Compound & Symmetry & Theory & Remark & Result \\
\hline
BaSrAs2 & P-6m2 & GGA-PBEsol & - & modulus of rigidity (Hill average) 21.76 GPa; isotropic Young's modulus in the Voigt–Reuss–Hill (VRH) scheme 55.12 GPa; elastic constant C11 72.05 GPa; elastic constant C12 36.31 GPa; elastic constant C13 20.50 GPa; elastic constant C33 60.42 GPa \\
MgYRhCu & F-43m, cubic & PET-OMat-S (machine-learned potential) & - & modulus of rigidity (Hill average) 21.89 GPa; isotropic Young's modulus in the Voigt–Reuss–Hill (VRH) scheme 60.63 GPa; elastic constant C11 112.0 GPa; elastic constant C12 75.58 GPa; elastic constant C44 24.74 GPa; polycrystalline Poisson's ratio ν (Hill average) 0.385 \\
Th3As4 & R-3m, rhombohedral & PET-OMat-S (machine-learned potential) & - & modulus of rigidity (Hill average) 13.71 GPa; isotropic Young's modulus in the Voigt–Reuss–Hill (VRH) scheme 38.58 GPa; elastic constant C11 102.4 GPa; elastic constant C12 88.95 GPa; elastic constant C13 65.09 GPa; elastic constant C33 60.23 GPa \\
Sn4Ge2SeTe5 & P3m1, trigonal & GGA-PBEsol & - & modulus of rigidity (Hill average) 27.53 GPa; isotropic Young's modulus in the Voigt–Reuss–Hill (VRH) scheme 68.05 GPa; elastic constant C11 89.19 GPa; elastic constant C12 20.02 GPa; elastic constant C13 29.46 GPa \\
Be2Zn3CdSe3STe2 & P1, triclinic & PET-MAD-S 1.6+D3(BJ) (machine-learned potential) & - & modulus of rigidity (Hill average) 31.21 GPa; isotropic Young's modulus in the Voigt–Reuss–Hill (VRH) scheme 80.00 GPa; highest Γ-point phonon frequency of the simulation cell 508.1 cm-1; energy relative to the composition-weighted average of Be2Zn3CdSe4Te2 and Be2Zn3CdS4Te2 in their P1 forms 2.199 meV atom⁻¹; polycrystalline Poisson's ratio ν (Hill average) 0.281; longitudinal sound velocity v_l (polycrystalline) 4.421 km/s \\
Sc3RuLiAg & I4/mmm, tetragonal & PET-OMat-S (machine-learned potential) & - & modulus of rigidity (Hill average) 30.43 GPa; isotropic Young's modulus in the Voigt–Reuss–Hill (VRH) scheme 79.43 GPa; highest Γ-point phonon frequency of the simulation cell 352.8 cm-1; energy relative to the composition-weighted average of Sc3RuAg2 and Sc3RuLi2 in their P4/mmm forms -24.67 meV atom⁻¹; polycrystalline Poisson's ratio ν (Hill average) 0.305; longitudinal sound velocity v_l (polycrystalline) 4.617 km/s \\
Ba4SnSiS8 & Pm, monoclinic & GGA-PBEsol & - & modulus of rigidity (Hill average) 15.04 GPa; isotropic Young's modulus in the Voigt–Reuss–Hill (VRH) scheme 38.89 GPa; highest Γ-point phonon frequency of the simulation cell 514.7 cm-1; polycrystalline Poisson's ratio ν (Hill average) 0.293; longitudinal sound velocity v_l (polycrystalline) 3.527 km/s; isotropic aggregate V_S 1.907 km/s \\
ordered Ca0.25Sr0.75S & P4/mmm, tetragonal & SevenNet-l3i5 (machine-learned potential) & - & modulus of rigidity (Hill average) 28.05 GPa; isotropic Young's modulus in the Voigt–Reuss–Hill (VRH) scheme 70.92 GPa; elastic constant C11 85.24 GPa; elastic constant C12 40.53 GPa; elastic constant C13 24.00 GPa; elastic constant C33 103.3 GPa \\
Li2Al2SeS3 & C2 & MACE-MPA-0 (machine-learned potential) & - & modulus of rigidity (Hill average) 22.34 GPa; isotropic Young's modulus in the Voigt–Reuss–Hill (VRH) scheme 57.23 GPa; polycrystalline Poisson's ratio ν (Hill average) 0.281; longitudinal sound velocity v_l (polycrystalline) 5.520 km/s; isotropic aggregate V_S 3.049 km/s; elastic Debye temperature θ_D 366.7 K \\
Hg5SeTe4 & R3m & Stillinger-Weber (force field) & - & modulus of rigidity (Hill average) 15.06 GPa; isotropic Young's modulus in the Voigt–Reuss–Hill (VRH) scheme 40.54 GPa; elastic constant C11 66.12 GPa; elastic constant C12 34.21 GPa; elastic constant C13 31.60 GPa; elastic constant C33 68.30 GPa \\
CaZnAgGa & F-43m, cubic & PET-OMAD-S (machine-learned potential) & - & modulus of rigidity (Hill average) 5.11 GPa; isotropic Young's modulus in the Voigt–Reuss–Hill (VRH) scheme 14.90 GPa; elastic constant C11 64.90 GPa; elastic constant C12 54.00 GPa; elastic constant C44 4.90 GPa; polycrystalline Poisson's ratio ν (Hill average) 0.457 \\
ZrPbO4 & I-4m2 & SevenNet-l3i5 (machine-learned potential) & - & modulus of rigidity (Hill average) 26.24 GPa; isotropic Young's modulus in the Voigt–Reuss–Hill (VRH) scheme 74.02 GPa; elastic constant C11 224.1 GPa; elastic constant C12 90.27 GPa; elastic constant C13 113.6 GPa; elastic constant C33 165.9 GPa \\
LaYCo & Immm, orthorhombic & GGA-PBEsol & - & modulus of rigidity (Hill average) 19.52 GPa; isotropic Young's modulus in the Voigt–Reuss–Hill (VRH) scheme 51.40 GPa; polycrystalline Poisson's ratio ν (Hill average) 0.316; longitudinal sound velocity v_l (polycrystalline) 3.357 km/s; isotropic aggregate V_S 1.740 km/s; elastic Debye temperature θ_D 199.3 K \\
RbCd5 & P6/mmm, hexagonal & PET-MAD-S 1.6 (machine-learned potential) & - & modulus of rigidity (Hill average) 14.06 GPa; isotropic Young's modulus in the Voigt–Reuss–Hill (VRH) scheme 36.66 GPa; elastic constant C11 41.16 GPa; elastic constant C12 18.54 GPa; elastic constant C13 25.99 GPa; elastic constant C33 71.68 GPa \\
NiAg7 & Fm-3m, cubic & SevenNet-l3i5 (machine-learned potential) & - & modulus of rigidity (Hill average) 31.68 GPa; isotropic Young's modulus in the Voigt–Reuss–Hill (VRH) scheme 86.90 GPa; elastic constant C11 135.9 GPa; elastic constant C12 101.1 GPa; elastic constant C44 47.29 GPa; polycrystalline Poisson's ratio ν (Hill average) 0.371 \\
TaZrSi & Fmmm, orthorhombic & PET-OMAD-S (machine-learned potential) & - & modulus of rigidity (Hill average) 91.17 GPa; isotropic Young's modulus in the Voigt–Reuss–Hill (VRH) scheme 228.2 GPa; polycrystalline Poisson's ratio ν (Hill average) 0.251; longitudinal sound velocity v_l (polycrystalline) 5.318 km/s; isotropic aggregate V_S 3.066 km/s; elastic Debye temperature θ_D 393.1 K \\
SrIr3Ga2 & P6/mmm, hexagonal & rev-vdW-DF2 & - & modulus of rigidity (Hill average) 75.26 GPa; isotropic Young's modulus in the Voigt–Reuss–Hill (VRH) scheme 194.9 GPa; elastic constant C11 242.4 GPa; elastic constant C12 90.07 GPa; elastic constant C13 122.0 GPa; elastic constant C33 287.0 GPa \\
BaPdO3 & P63mc, hexagonal & PBEsol+U & - & modulus of rigidity (Hill average) 28.10 GPa; isotropic Young's modulus in the Voigt–Reuss–Hill (VRH) scheme 74.26 GPa; elastic constant C11 118.9 GPa; elastic constant C12 42.68 GPa; elastic constant C13 27.71 GPa; elastic constant C33 199.3 GPa \\
PbGe2Si5 & I-42m & GGA-PBEsol & - & modulus of rigidity (Hill average) 49.31 GPa; isotropic Young's modulus in the Voigt–Reuss–Hill (VRH) scheme 121.1 GPa; elastic constant C11 122.5 GPa; elastic constant C12 48.78 GPa; elastic constant C13 50.31 GPa; elastic constant C33 122.6 GPa \\
AlAsS3Se & P1 & GGA-PBEsol & - & modulus of rigidity (Hill average) 12.35 GPa; isotropic Young's modulus in the Voigt–Reuss–Hill (VRH) scheme 30.61 GPa; polycrystalline Poisson's ratio ν (Hill average) 0.239; longitudinal sound velocity v_l (polycrystalline) 3.365 km/s; isotropic aggregate V_S 1.971 km/s \\
PtAg2Cu4 & I4/mmm, tetragonal & EAM (force field) & doubtful: it relaxed to a cell whose proportions differ from the given one's by over 8% & modulus of rigidity (Hill average) 28.03 GPa; isotropic Young's modulus in the Voigt–Reuss–Hill (VRH) scheme 77.35 GPa; elastic constant C11 160.1 GPa; elastic constant C12 62.84 GPa; elastic constant C13 97.18 GPa; elastic constant C33 133.5 GPa \\
NiPtBr6 & R-3, rhombohedral & HSE & not the ground state & modulus of rigidity (Hill average) 19.99 GPa; isotropic Young's modulus in the Voigt–Reuss–Hill (VRH) scheme 50.15 GPa; elastic constant C11 52.57 GPa; elastic constant C12 14.26 GPa; elastic constant C13 27.63 GPa; elastic constant C33 73.34 GPa \\
PdPtNi8 & P4/m & PET-OMat-S (machine-learned potential) & - & modulus of rigidity (Hill average) 78.35 GPa; isotropic Young's modulus in the Voigt–Reuss–Hill (VRH) scheme 207.5 GPa; highest Γ-point phonon frequency of the simulation cell 262.4 cm-1; energy relative to the composition-weighted average of PtNi4 and PdNi4 in their I4/m forms 0.318 meV atom⁻¹; polycrystalline Poisson's ratio ν (Hill average) 0.324; longitudinal sound velocity v_l (polycrystalline) 5.268 km/s \\
Sc5AlN6 & Cmmm, orthorhombic & GGA-PBEsol & - & modulus of rigidity (Hill average) 165.0 GPa; isotropic Young's modulus in the Voigt–Reuss–Hill (VRH) scheme 394.2 GPa; polycrystalline Poisson's ratio ν (Hill average) 0.195; longitudinal sound velocity v_l (polycrystalline) 10.03 km/s; isotropic aggregate V_S 6.179 km/s; elastic Debye temperature θ_D 919.6 K \\
BaAu & R-3m, rhombohedral & HSE & - & modulus of rigidity (Hill average) 6.97 GPa; isotropic Young's modulus in the Voigt–Reuss–Hill (VRH) scheme 18.64 GPa; elastic constant C11 46.78 GPa; elastic constant C12 28.01 GPa; elastic constant C13 7.45 GPa; elastic constant C33 19.38 GPa \\
ZrAgZn2 & F-43m, cubic & MACE-MPA-0 (machine-learned potential) & - & modulus of rigidity (Hill average) 32.01 GPa; isotropic Young's modulus in the Voigt–Reuss–Hill (VRH) scheme 87.25 GPa; elastic constant C11 131.3 GPa; elastic constant C12 93.52 GPa; elastic constant C44 45.58 GPa; polycrystalline Poisson's ratio ν (Hill average) 0.363 \\
Zr3CoNi2Zn3 & P-62m, hexagonal & PET-OMat-S (machine-learned potential) & - & modulus of rigidity (Hill average) 42.04 GPa; isotropic Young's modulus in the Voigt–Reuss–Hill (VRH) scheme 113.6 GPa; elastic constant C11 176.5 GPa; elastic constant C12 99.86 GPa; elastic constant C13 111.7 GPa; elastic constant C33 149.4 GPa \\
Ta2Mn3Si & R-3m & HSE & doubtful & modulus of rigidity (Hill average) 111.5 GPa; isotropic Young's modulus in the Voigt–Reuss–Hill (VRH) scheme 265.2 GPa; elastic constant C11 279.9 GPa; elastic constant C12 56.93 GPa; elastic constant C13 72.60 GPa; elastic constant C33 323.3 GPa \\
ZrTiCo6Al4 & I4/mmm, tetragonal & PET-OMat-S (machine-learned potential) & - & modulus of rigidity (Hill average) 39.87 GPa; isotropic Young's modulus in the Voigt–Reuss–Hill (VRH) scheme 109.0 GPa; highest Γ-point phonon frequency of the simulation cell 357.1 cm-1; energy relative to the composition-weighted average of TiCo3Al2 and ZrCo3Al2 in their P4/mmm forms 15.83 meV atom⁻¹; polycrystalline Poisson's ratio ν (Hill average) 0.367; longitudinal sound velocity v_l (polycrystalline) 5.382 km/s \\
TaCuAl & Imma, orthorhombic & EAM (force field) & doubtful: it relaxed to a cell whose proportions differ from the given one's by over 8% & modulus of rigidity (Hill average) 38.32 GPa; isotropic Young's modulus in the Voigt–Reuss–Hill (VRH) scheme 104.0 GPa; polycrystalline Poisson's ratio ν (Hill average) 0.358; longitudinal sound velocity v_l (polycrystalline) 4.186 km/s; isotropic aggregate V_S 1.970 km/s; elastic Debye temperature θ_D 266.4 K \\
BaPtZn & P-6m2, hexagonal & PET-MAD-S 1.6 (machine-learned potential) & - & modulus of rigidity (Hill average) 20.79 GPa; isotropic Young's modulus in the Voigt–Reuss–Hill (VRH) scheme 55.47 GPa; elastic constant C11 99.31 GPa; elastic constant C12 58.46 GPa; elastic constant C13 34.98 GPa; elastic constant C33 66.58 GPa \\
TaMnIrAl & F-43m, cubic & optPBE-vdW & - & modulus of rigidity (Hill average) 119.0 GPa; isotropic Young's modulus in the Voigt–Reuss–Hill (VRH) scheme 304.9 GPa; elastic constant C11 385.8 GPa; elastic constant C12 155.0 GPa; elastic constant C44 121.5 GPa; polycrystalline Poisson's ratio ν (Hill average) 0.281 \\